Simulation summary

| compound | space group | case | method | remark | total energy with respect to the P4/mmm-ordered phase [meV atom⁻¹] |
|---|---|---|---|---|---|
| Ti₃RuZn₂ | No. 139 | ordered, space group I4/mmm, 56% unlike pairs | r2SCAN-L | doubtful: it includes the strain energy of another functional's geometry | 24.05 |
| Sc₂AsSb | No. 227 | - | r2SCAN | - | -47.54 |
| Hf3Ru2Ni | I4/mmm | I4/mmm order with 67% unlike pairs | vdW-DF-C09 | doubtful: it includes the strain energy of another functional's geometry | 15.66 |